Calculated properties

When Mg<sub>2</sub>Al<sub>3</sub>GaO<sub>8</sub> (Cm, No. 8) is calculated with r²SCAN, the m<sub>e</sub>* is 0.36 m0.
When substitutional Re on the Sc site in wolframite-type ScTaO<sub>4</sub> (P2/c, No. 13) (1 in 4) is calculated with MS0, the total spin magnetic moment of the cell is 2.003 μB and the maximum site-projected spin moment is 1.649 μB.
When a neutral Sn vacancy in Ag<sub>2</sub>SnBiTe<sub>4</sub> (P2/m, No. 10) (32-atom cell) is calculated with HSE, the electronic density of states near the Fermi level (within about 0.4 eV) is 0.314 states/eV per atom.
We ran r²SCAN on Ga substituting for Al (15-fold site) in Fe3Al2Si3 (P-1) (1 in 8) and found that its ΔE<sub>sub</sub> is 0.52 eV.
We ran r2SCAN+rVV10 on substitutional Cs on the Rb site in RbBS<sub>3</sub> (P2<sub>1</sub>/c, No. 14) (1 in 8) (remark: doubtful: it includes the strain energy of another functional's geometry) and found that its ΔE<sub>sub</sub> is -0.15 eV.
When a neutral N interstitial in Y8GaTe4S3 (R-3m) (32-atom cell) is calculated with r²SCAN, the maximum change in position of a host atom is 0.488 Å.
We ran MACE-MPA-0 (machine-learned potential) on a neutral interstitial N atom in Ta<sub>2</sub>V<sub>3</sub>Mo (R-3m, No. 166) (24-atom cell, from the pure elements) (remark: doubtful) and found that its E<sub>f</sub> is -1.40 eV.
We ran PET-MAD-S 1.6 (machine-learned potential) on a neutral S vacancy (site 3 of 3) in Zr<sub>4</sub>NiS<sub>8</sub> (C2/m, No. 12) (26-atom cell, from the pure elements) and found that its E<sub>f</sub> is 3.57 eV.
When substitutional Bi on the Cu site in H<sub>2</sub>CuSe<sub>2</sub>O<sub>6</sub> (P2<sub>1</sub>/c, No. 14) (1 in 4) is calculated with GGA-PBEsol (remark: not the ground state), the total spin magnetic moment of the cell is 2 μB and the maximum site-projected spin moment is 0.480 μB.
We ran rMS-RPBEl on HgZnS2 (I-42d) and found that its m<sub>e</sub>* is 0.10 m0.
We ran HSE on Nb substituting for Ga in Ga2S2Te (I41md) (1 in 16) and found that its length of lattice vector a is 7.195 Å, its c-axis lattice parameter is 10.34 Å, its mean distance between the dopant and its 4 nearest neighbours is 2.502 Å and its relative change in volume per atom is 1.476 %.
When a (11-20)-oriented slab of MgHgI<sub>2</sub> (about 8 Å thick (on the ordered crystal's own axes), with Br for the outermost I) is calculated with HISS, the calculated minimum direct band gap is 2.522 eV.